We ran G0W0@ωB97X-D3(BJ)//ωB97X-D3(BJ) on gaseous HfCl3(NC4H8) (name: trichloro(pyrrolidino)hafnium) (remark: not checked against measurements) and found that its ionisation energy of occupied level 19, counted from the highest, degenerate levels grouped is 24.4 eV and its ionisation energy of occupied level 20, counted from the highest, degenerate levels grouped is 28.4 eV.
When gaseous TaF4(OSiMe3) (name: tetrafluoro(trimethylsiloxo)tantalum) is calculated with G0W0@ωB97X-D3(BJ)//ωB97X-D3(BJ) (remark: not checked against measurements), the ionisation energy of occupied level 19, counted from the highest, degenerate levels grouped is 22.7 eV, the ionisation energy of occupied level 20, counted from the highest, degenerate levels grouped is 23.6 eV, the ionisation energy of occupied level 21, counted from the highest, degenerate levels grouped is 30.8 eV, the ionisation energy of occupied level 22, counted from the highest, degenerate levels grouped is 35.9 eV and the ionisation energy of occupied level 23, counted from the highest, degenerate levels grouped is 36.6 eV.
We ran G0W0@ωB97X-D3(BJ)//ωB97X-D3(BJ) on gaseous Co(NMe2)2 (name: bis(dimethylamido)cobalt) (remark: not checked against measurements) and found that its ionisation energy of occupied level 19, counted from the highest, degenerate levels grouped is 14.8 eV, its ionisation energy of occupied level 20, counted from the highest, degenerate levels grouped is 14.9 eV, its ionisation energy of occupied level 21, counted from the highest, degenerate levels grouped is 15.0 eV, its ionisation energy of occupied level 22, counted from the highest, degenerate levels grouped is 15.1 eV, its ionisation energy of occupied level 23, counted from the highest, degenerate levels grouped is 15.4 eV and its ionisation energy of occupied level 24, counted from the highest, degenerate levels grouped is 15.7 eV.
When gaseous Ru(dmbd) (name: (2,3-dimethylbutadiene)ruthenium) is calculated with G0W0@ωB97X-D3(BJ)//ωB97X-D3(BJ) (remark: not checked against measurements), the ionisation energy of occupied level 19, counted from the highest, degenerate levels grouped is 25.4 eV.
We ran G0W0@ωB97X-D3(BJ)//ωB97X-D3(BJ) on gaseous RuBr3 (name: ruthenium tribromide) (remark: not checked against measurements) and found that its ionisation energy of occupied level 19, counted from the highest, degenerate levels grouped is 14.2 eV, its ionisation energy of occupied level 20, counted from the highest, degenerate levels grouped is 24.2 eV and its ionisation energy of occupied level 21, counted from the highest, degenerate levels grouped is 24.6 eV.
When gaseous Si(NEt2)(OMe)2 (name: (diethylamido)dimethoxosilicon) is calculated with G0W0@ωB97X-D3(BJ)//ωB97X-D3(BJ) (remark: not checked against measurements), the ionisation energy of occupied level 19, counted from the highest, degenerate levels grouped is 16.4 eV, the ionisation energy of occupied level 20, counted from the highest, degenerate levels grouped is 16.6 eV, the ionisation energy of occupied level 21, counted from the highest, degenerate levels grouped is 17.6 eV, the ionisation energy of occupied level 22, counted from the highest, degenerate levels grouped is 19.4 eV, the ionisation energy of occupied level 23, counted from the highest, degenerate levels grouped is 20.8 eV and the ionisation energy of occupied level 24, counted from the highest, degenerate levels grouped is 22.4 eV.
When gaseous FeI(CO)4 (name: tetracarbonyliodoiron) is calculated with G0W0@ωB97X-D3(BJ)//ωB97X-D3(BJ) (remark: not checked against measurements), the ionisation energy of occupied level 19, counted from the highest, degenerate levels grouped is 17.5 eV, the ionisation energy of occupied level 20, counted from the highest, degenerate levels grouped is 19.6 eV, the ionisation energy of occupied level 21, counted from the highest, degenerate levels grouped is 19.9 eV, the ionisation energy of occupied level 22, counted from the highest, degenerate levels grouped is 20.5 eV and the ionisation energy of occupied level 23, counted from the highest, degenerate levels grouped is 35.7 eV.
When gaseous TaCl4(NEtMe) (name: tetrachloro(ethylmethylamido)tantalum) is calculated with G0W0@ωB97X-D3(BJ)//ωB97X-D3(BJ) (remark: not checked against measurements), the ionisation energy of occupied level 19, counted from the highest, degenerate levels grouped is 24.8 eV, the ionisation energy of occupied level 20, counted from the highest, degenerate levels grouped is 25.0 eV and the ionisation energy of occupied level 21, counted from the highest, degenerate levels grouped is 28.6 eV.